DFT results

We ran rev-vdW-DF2 on Zn(C2H5)2F adsorbed on W(110) (remark: an adsorbate has partly split; some starts fell apart, so it may be short-lived) and found that its smallest bond length between Zn of the adsorbate and W of the surface is 2.66 Å, its smallest bond length between C of the adsorbate and W of the surface is 2.31 Å, its smallest bond length between H of the adsorbate and W of the surface is 2.03 Å, its smallest bond length between F of the adsorbate and W of the surface is 1.99 Å, its longest intra-adsorbate Zn-C bond length is 2.16 Å and its carbon–carbon bond length in the adsorbate is 1.52 Å.